Task: estimate the DFT-PBEsol result for Ag3Pd5 [Cm].
Answer: average DOS within approximately ±0.2 eV of the Fermi level 0.936 states/eV per atom and energy relative to the Imm2 ordering -5.395 meV per atom

Q: What does DFT-PBEsol give for Pb5HgS6 [C2/m] (under biaxial strain of -0.8% in the (001) plane) (remark: doubtful)?
A: The hole effective mass (harmonic mean over directions) is 0.325 m0.

Task: estimate the DFT-PBEsol result for LiFeO2 (lithium iron(III) oxide) [I4_1/amd] (90° spin spiral).
Answer: average DOS within approximately ±0.4 eV of the Fermi level 0.745 states/eV per atom and maximum local spin moment 2.576 Bohr magnetons
Experiment gives LiFeO2 (tetragonal, I41/amd) an ordered moment of 4.5 μB (for Fe, 77 K).

Task: estimate the rVV10 result for TaNbO [P4mm].
Answer: lowest Γ-point phonon frequency excluding acoustic modes (imaginary reported as negative) 75.06 cm-1

Q: What does hybrid DFT (HSE06) give for CsBiS2 [R3m] (at the lattice parameters of CsBiSe2)?
A: The computed minimum direct band gap is 2.268 eV.
When unstrained CsBiS2 (β, CsSbS2 type, P21/c) is measured, the band gap is 1.43 eV.

Q: What does DFT-PBEsol give for HfW2N3 [P21/m]?
A: The ρ_calc is 15.61 g/cm3, the mean NN distance is 2.123 angstrom, the lattice parameter along the a axis is 5.418 angstrom, the lattice constant b is 2.995 angstrom, the cell parameter along the c axis is 7.721 angstrom and the ∠(a, c) of the conventional cell is 92.94 degrees.

Q: What does vdW-DF-cx give for FeCoNi [Pnma]?
A: The average DOS within approximately ±0.4 eV of the Fermi level is 1.347 states/eV per atom, the spin polarization near E_F is -23.03 % and the maximum local spin moment is 2.434 Bohr magnetons.

Q: What does rVV10 give for C54H58Ge2 [P-1] (remark: doubtful)?
A: The effective mass of electrons is 1.56 m0.

Task: estimate the hybrid DFT (HSE06) result for PbZrSi2O7 [C2] (on the lattice of CaZrSi2O7).
Answer: mean NN distance 1.717 angstrom and avg. NN distance at the Pb site (4 neighbors) 2.376 angstrom

Task: estimate the DFT (r2SCAN) result for CsCl-type calcium selenide.
Answer: hole effective mass (harmonic mean over directions) 0.326 m0

Q: What does PET-MAD-S 1.6 (machine-learned potential) give for Ga2AlBP3Sb [P3m1] (+1.5% biaxial strain in the (0001) plane)?
A: The strain energy is 4.346 meV per atom and the average in-plane stress (tensile positive) is 2.287 GPa.

Task: estimate the DFT-PBEsol result for CoPt7 [Fm-3m] (+1% biaxial strain in the (001) plane) (remark: doubtful).
Answer: total magnetic moment per atom 0.5 Bohr magnetons per atom

Task: estimate the DFT-PBEsol result for BaLi2HfSe4 [I-42m].
Answer: average volume per atom 26 Å³ per atom

Task: estimate the DFT-PBEsol result for SnSi3 [P-4m2].
Answer: average volume per atom 23 Å³ per atom

Task: estimate the r2SCAN+rVV10 result for Sc4NiAu2Ga [R-3m].
Answer: average volume per atom 18 Å³ per atom

Task: estimate the RPA@r2SCAN result for Pb2SeTe [R-3m].
Answer: energy relative to the P4/mmm ordering -33.70 meV per atom